Calculations on Pd16CdSi15 (Cm) with DFT-r2SCAN yield a shear modulus μ of 60 GPa and an elastic modulus (E) of 160 GPa. Calculations on hexagonal yttria (P-3m1) with DFT-r2SCAN yield a shear modulus μ of 52 GPa and an elastic modulus (E) of 140 GPa. Experiment gives Y2O3 (Ia-3) a shear modulus of 65.9 GPa (ceramic, dynamic elastic sphere resonance) and a Young's modulus of 175 GPa (298 K). Calculations on TaW₃B₄ (Pmm2) with DFT-r2SCAN yield a shear modulus μ of 211 GPa and an elastic modulus (E) of 525 GPa. Calculations on Fe₂NiGa inverse Heusler alloy with DFT-r2SCAN yield a shear modulus μ of 84 GPa and an elastic modulus (E) of 217 GPa. Calculations on RhSn6Ir3S6 (R-3) with DFT-r2SCAN yield a shear modulus μ of 65 GPa and an elastic modulus (E) of 163 GPa. Calculations on strontium orthoborate (C2/m) with DFT-r2SCAN yield a shear modulus μ of 33 GPa and an elastic modulus (E) of 89 GPa. Calculations on CeNiPb (Pnma) with DFT-r2SCAN yield a shear modulus μ of 27 GPa and an elastic modulus (E) of 71 GPa. With r2SCAN+U, we obtain for BaFeTeO₆ (P312) a shear modulus μ of 39 GPa and an elastic modulus (E) of 104 GPa. Calculations on MnGaGe (P4/nmm) with DFT-r2SCAN yield a shear modulus μ of 44 GPa and an elastic modulus (E) of 110 GPa. Calculations on Mg2SeS (R-3m) with DFT-r2SCAN yield a shear modulus μ of 51 GPa and an elastic modulus (E) of 124 GPa. With DFT-r2SCAN, we obtain for Mn2Fe(CN)6 (P-31m) a shear modulus μ of 31 GPa and an elastic modulus (E) of 82 GPa. With r2SCAN+rVV10, we obtain for Cd2Nb2O7 (Fd-3m) a shear modulus μ of 87 GPa and an elastic modulus (E) of 223 GPa. Calculations on V₁₂Al₃C₈ (P6₃/mcm) with DFT-PBEsol yield a shear modulus μ of 161 GPa and an elastic modulus (E) of 387 GPa. Calculations on AIS (Pna2₁) with r2SCAN+rVV10 yield a shear modulus μ of 14 GPa and an elastic modulus (E) of 38 GPa. Calculations on Ca₂Ni₃O₈ (C2/m) with r2SCAN+U+rVV10 yield a shear modulus μ of 60 GPa and an elastic modulus (E) of 160 GPa. With DFT-r2SCAN, we obtain for PtAu (R-3m) a shear modulus μ of 47 GPa and an elastic modulus (E) of 131 GPa.